Calculated properties

Calculations on barium aluminum niobate [Fm-3m] with HSEsol (remark: doubtful) yield an electron band mass of 0.91 m_e. With mBEEF, we obtain for RhMgRbH6 [F-43m] an electron band mass of 0.78 m_e. Calculations on AgAlSnS4 [I-4] with DFT (LDA) yield an electron band mass of 0.23 m_e. Calculations on SnGe2Se6 [C2/c] with DFT-r2SCAN yield an electron band mass of 0.32 m_e. With DFT (LDA), we obtain for TlPbNaBr6 [P312] an electron band mass of 0.65 m_e. Calculations on Cd2Pb2SnS5 [R3m] with DFT-PBEsol (remark: doubtful) yield an electron band mass of 0.19 m_e. With optPBE-vdW, we obtain for ordered CdS0.25Te0.75 [Pmn21] an electron band mass of 0.06 m_e. With DFT-PBEsol, we obtain for Y2CdO4 [Cmcm] an electron band mass of 0.38 m_e. With DFT-PBEsol, we obtain for Zn6S2Te3Se [Cm] an electron band mass of 0.11 m_e. With r2SCAN+D4, we obtain for TlSrKCl6 [P312] an electron band mass of 0.92 m_e. With DFT-PBEsol, we obtain for TaLaCaSrO6 [Cm] an electron band mass of 0.84 m_e. Calculations on CsMgRbF4 [I4mm] with TASK yield an electron band mass of 0.72 m_e. With DFT-PBEsol, we obtain for BaGe2O5 [C2/c] an electron band mass of 0.34 m_e. With AK13, we obtain for CuAl3P2S2 [P-4m2] an electron band mass of 0.54 m_e. With BLYP, we obtain for MgPb2S3 [Immm] an electron band mass of 0.28 m_e. With HLE16, we obtain for MgZnSi2P4 [I-4] (remark: doubtful) an electron band mass of 0.33 m_e. With DFT-PBEsol, we obtain for Ca2K2I5Br [P1] an electron band mass of 0.32 m_e. Calculations on HgMg4Se2Te3 [Imm2] with HSEsol yield an electron band mass of 0.16 m_e. With DFT (LDA), we obtain for Cu2SrSe2 [P-3m1] an electron band mass of 0.08 m_e. With rVV10, we obtain for Bi3SbO4F4 [Cm] an electron band mass of 0.58 m_e. Calculations on H2InBr5 [P1] with r2SCAN+D3(BJ) yield an electron band mass of 0.69 m_e. Calculations on WMoLiCs3O8 [P3m1] with DFT-r2SCAN yield an electron band mass of 2.79 m_e. Calculations on KNaTeBr2Cl4 [C2] with rMS-RPBEl (remark: doubtful) yield an electron band mass of 1.95 m_e. With SCAN+rVV10, we obtain for GaRuSr2O6 [Fm-3m] (remark: not the ground state) an electron band mass of 1.13 m_e.